{"compound": "acetic acid adsorbed on bare α-quartz SiO2(0001), closed by siloxane bridges", "system": "undissociated, 0.70 molecules/nm²", "method": "HSE06-D3//r²SCAN+rVV10", "remark": "not checked against measurements", "adsorption energy (negative if bound) [eV]": -0.35}
{"compound": "AlMe3 adsorbed on Si(100)-(2×1), with one OH and one H on each dimer, and every OH on the same side of the row", "system": "undissociated, 0.85 molecules/nm²", "method": "ωB97M-V//r²SCAN+rVV10", "remark": "not checked against measurements; counts from the monomer, though the vapour can be largely dimers; at best metastable, as a reacted form is lower in r2SCAN+rVV10", "adsorption energy (negative if bound) [eV]": -1.34}
{"compound": "bis(N,N'-diisopropylacetamidinato)manganese adsorbed on hydroxylated α-Al2O3(0001), with 15.3 bridging OH per nm²", "system": "undissociated, 0.73 molecules/nm²", "method": "RPBE-D3//r²SCAN+rVV10", "remark": "not checked against measurements", "adsorption energy (negative if bound) [eV]": -1.32}